First-principles data

We ran HSE06 on r²SCAN geometries on an O atom (bonded to 2 Ga and 1 Zn; 2.71 Å from the defect) at interstitial H (charge -1; as H on metal; nearest metals Zn at 1.6 Å, Ga at 1.8 Å, Zn at 2.4 Å, Ga at 3.0 Å and Zn at 3.1 Å) in gallium zinc oxide (amorphous, 1 Ga per 1 Zn) (remark: such values missed their lab check; a learned potential made the glass; usually not the lowest form at this charge) and found that its quadrupole coupling C_Q of ¹⁷O is 5.47 MHz.

We ran r2SCAN on an O atom (bonded to 4 Zn; 3.77 Å from the defect) at an O vacancy (charge 0; the missing O was bonded to 2 Ga and 1 Zn; nearest metals Ga at 1.6 Å, Ga at 1.8 Å, Zn at 2.5 Å, Zn at 3.0 Å and Zn at 3.4 Å) in gallium zinc oxide (amorphous, 1 Ga per 5 Zn) (remark: such values missed their lab check; a learned potential made the glass; the sign means little, as η is near 1) and found that its quadrupole coupling C_Q of ¹⁷O is -2.73 MHz and its field-gradient asymmetry η is 0.95.

We ran LAK on r²SCAN geometries on an O atom (bonded to 1 In and 2 Ga; 3.45 Å from the defect) at an O vacancy (charge 0; the missing O was bonded to 1 In and 2 Ga; nearest metals In at 1.6 Å, Ga at 1.7 Å, Ga at 2.4 Å, Ga at 3.2 Å and Ga at 3.7 Å) in indium gallium oxide (amorphous, 1 In per 2 Ga) (remark: such values missed their lab check; a learned potential made the glass) and found that its quadrupole coupling C_Q of ¹⁷O is 5.01 MHz.

We ran LAK on r²SCAN geometries on an O atom (bonded to 1 In and 2 Ga; 3.08 Å from the defect) at an O vacancy (charge +2; the missing O was bonded to 1 In and 2 Ga; nearest metals Ga at 2.1 Å, In at 2.3 Å, Ga at 3.1 Å, Ga at 3.5 Å and In at 3.6 Å) in indium gallium oxide (amorphous, 1 In per 5 Ga) (remark: such values missed their lab check; a learned potential made the glass) and found that its quadrupole coupling C_Q of ¹⁷O is 5.59 MHz.

We ran LAK on r²SCAN geometries on an O atom (bonded to 1 In, 1 Ga and 1 Zn at 1.82 to 2.14 Å) in amorphous indium gallium zinc oxide with an atomic ratio of In:Ga:Zn = 1:4:1 (no defects, quench #8) (remark: such values missed their lab check; a learned potential made the glass) and found that its quadrupole coupling C_Q of ¹⁷O is 5.07 MHz.

We ran LAK on r²SCAN geometries on an O atom (bonded to 1 Ga and 3 Zn; 2.68 Å from the defect) at an O vacancy holding one H (charge -1; as H on metal; the missing O was bonded to 2 Ga and 2 Zn; nearest metals Ga at 1.8 Å, Zn at 2.1 Å, Zn at 2.1 Å, Ga at 2.4 Å and Ga at 3.3 Å) in gallium zinc oxide (amorphous, 2 Ga per 1 Zn) (remark: such values missed their lab check; a learned potential made the glass; metals trap two of the electrons; includes a lasting rearrangement of the glass) and found that its quadrupole coupling C_Q of ¹⁷O is 3.63 MHz.

We ran r²SCAN with semicore states on an O atom (bonded to 2 In and 1 Ga at 1.88 to 2.15 Å) in indium gallium oxide (amorphous, 2 In per 1 Ga) (no defects, quench #6) (remark: such values missed their lab check; a learned potential made the glass) and found that its quadrupole coupling C_Q of ¹⁷O is 3.26 MHz.

When an O atom (bonded to 1 Ga and 3 Zn at 1.88 to 2.05 Å) in amorphous indium gallium zinc oxide with an atomic ratio of In:Ga:Zn = 3:2:1 (no defects, quench #8) is calculated with LAK on r²SCAN geometries (remark: such values missed their lab check; a learned potential made the glass), the quadrupole coupling C_Q of ¹⁷O is -2.11 MHz.

We ran LAK on r²SCAN geometries on an O atom (bonded to 2 In, 1 Ga and 1 Zn at 1.89 to 2.28 Å) in amorphous indium gallium zinc oxide with an atomic ratio of In:Ga:Zn = 3:1:1 (no defects, quench #7) (remark: such values missed their lab check; a learned potential made the glass) and found that its quadrupole coupling C_Q of ¹⁷O is 2.03 MHz.

When an O atom (bonded to 2 Ga and 1 Zn; 3.98 Å from the defect) at interstitial H (charge +1; as a hydroxyl; nearest metals Ga at 2.3 Å, Zn at 2.3 Å, Ga at 2.7 Å, Ga at 3.0 Å and Ga at 3.6 Å) in gallium zinc oxide (amorphous, 5 Ga per 1 Zn) is calculated with HSE06 on r²SCAN geometries (remark: such values missed their lab check; a learned potential made the glass), the quadrupole coupling C_Q of ¹⁷O is 5.82 MHz.

We ran LAK on r²SCAN geometries on an O atom (bonded to 1 In and 2 Ga; 1.73 Å from the defect) at an O vacancy holding two H (charge +2; as one H on metal and a hydroxyl; the missing O was bonded to 1 In and 2 Ga; nearest metals Ga at 1.8 Å, In at 2.2 Å, Ga at 2.5 Å, Ga at 3.4 Å and Ga at 3.8 Å) in amorphous indium gallium zinc oxide with an atomic ratio of In:Ga:Zn = 2:3:1 (remark: such values missed their lab check; a learned potential made the glass) and found that its quadrupole coupling C_Q of ¹⁷O is -3.29 MHz.

When an O atom (bonded to 4 In; 3.20 Å from the defect) at an O vacancy holding one H (charge +1; as H on metal; the missing O was bonded to 2 In and 1 Zn; nearest metals Zn at 1.8 Å, In at 2.1 Å, In at 2.6 Å, In at 3.7 Å and Zn at 3.8 Å) in indium zinc oxide (amorphous, 2 In per 1 Zn) is calculated with HSE06 on r²SCAN geometries (remark: such values missed their lab check; a learned potential made the glass; includes a lasting rearrangement of the glass), the quadrupole coupling C_Q of ¹⁷O is 1.91 MHz.

When an O atom (bonded to 2 Ga and 1 Zn; 2.97 Å from the defect) at an O vacancy with one H 3.4 Å away (charge -1; as H on metal; the missing O was bonded to 2 Ga and 2 Zn; the metals nearest to the vacant site are Zn at 1.3 Å, Zn at 1.6 Å, Ga at 2.3 Å, In at 2.8 Å and Ga at 3.2 Å) in a-InGaZnO₄ model prepared by cooling at 3 K/ps is calculated with HSE06 on r²SCAN geometries (remark: such values missed their lab check; a learned potential made the glass; it may ionize in a larger cell; metals trap two of the electrons, and in HSE06 such forms are almost never as stable as charge +1), the quadrupole coupling C_Q of ¹⁷O is 4.00 MHz.

We ran LAK on r²SCAN geometries on an O atom (bonded to 2 Ga and 1 Zn; 2.88 Å from the defect) at an O vacancy (charge 0; the missing O was bonded to 3 Ga and 1 Zn; nearest metals Ga at 1.6 Å, Ga at 1.7 Å, Ga at 2.1 Å, Zn at 2.4 Å and Ga at 3.1 Å) in amorphous Ga-Zn oxide (Ga:Zn = 1:2) (remark: such values missed their lab check; a learned potential made the glass) and found that its quadrupole coupling C_Q of ¹⁷O is 5.21 MHz.

We ran LAK on r²SCAN geometries on an O atom (bonded to 2 In and 3 Zn; 3.53 Å from the defect) at interstitial H (charge +1; as a hydroxyl; nearest metals Zn at 2.3 Å, Zn at 2.4 Å, Zn at 2.5 Å, Zn at 2.6 Å and Zn at 3.1 Å) in indium zinc oxide (amorphous, 1 In per 5 Zn) (remark: such values missed their lab check; a learned potential made the glass; the sign means little, as η is near 1) and found that its quadrupole coupling C_Q of ¹⁷O is 1.09 MHz.

When an O atom (bonded to 2 Ga and 1 Zn; 3.21 Å from the defect) at an O vacancy holding one H (charge -1; as H on metal; the missing O was bonded to 2 Ga and 1 Zn; nearest metals Ga at 1.5 Å, Ga at 1.7 Å, Zn at 2.3 Å, Ga at 3.2 Å and Ga at 3.3 Å) in amorphous indium gallium zinc oxide with an atomic ratio of In:Ga:Zn = 1:3:2 is calculated with r2SCAN (remark: such values missed their lab check; a learned potential made the glass; metals trap two of the electrons, and in HSE06 such forms are almost never as stable as charge +1), the quadrupole coupling C_Q of ¹⁷O is 4.55 MHz and the field-gradient asymmetry η is 0.43.

When an O atom (bonded to 2 In and 1 Ga at 1.93 to 2.12 Å) in amorphous In-Ga oxide (In:Ga = 1:1) (defect-free, quenched sample 5) is calculated with r²SCAN with semicore states (remark: such values missed their lab check; a learned potential made the glass), the quadrupole coupling C_Q of ¹⁷O is 2.51 MHz.